| Compound | Space group | System | Method | Remark | Near-Fermi-level density of states (DOS, window half-width ≈ 0.4 eV) [states/eV per atom] | Spin polarization around the Fermi energy [%] | Total magnetic moment per cell [Bohr magnetons] | Maximum local spin moment [Bohr magnetons] |
|---|---|---|---|---|---|---|---|---|
| hexagonal MgFe6P4 | No. 187 | Fe-site Zn (11-fold site), with 8.33% zinc | HISS | doubtful: the cell isn't fully relaxed | 0.230 | 8.94 | 35.8 | 3.400 |